DFT results

Crystal & Case & Method & Remark & Cl Bader charge (ground state) [e] & Atoms-in-molecules (AIM) charge on Cl with the core vacancy present and its charge counted [e] & Extra electrons in the adsorbate's Bader volumes with the core hole relative to the ground state (overestimate of charge transfer) \\
\hline
Mo(110), with half a layer of O in threefold hollows (2×1) & Cl atom (in Cl3Hf; bonded to Hf) of the adsorbed product of the step HfCl4 → HfCl3* + Cl*, coverage 0.89 per nm² & r²SCAN on r²SCAN+rVV10 geometries & the product may have lower forms & -0.61 & 0.05 & 0.65 \\